* Ba5Ga (P4/mmm), (110) face, 5.8 Å thin film: r²SCAN work function φ 2.30 eV
* Pt3Zn2 (P4/mmm), (110) face, 4.0 Å thin film: BEEF-vdW work function φ 5.31 eV
* CrAl3, thin film exposing the (0001) face, around 9 Å in thickness: LDA work function φ 4.59 eV
* CaMg5Ga2 (Immm), (010) face, 12.6 Å thin film: BLYP work function φ 2.37 eV